We ran r2SCAN meta-GGA on interstitial C next to a vacancy of Li in LiAl [Fd-3m] (in a hole beside the vacant site) (remark: not checked against measurements; may depend on the cell's size) and found that its formation energy relative to that of another arrangement of the same pair is -0.23 eV.